Al2 Cu3 (R3̄m, #166), (101̄1) surface plane, film thickness 9.3 Å by EAM (force field) → specific surface energy 1.29 J/m2